At the HSE06 hybrid DFT level, ordered Ta₀.₅Nb₀.₅P (#6) shows a calculated band gap of 0.00 eV.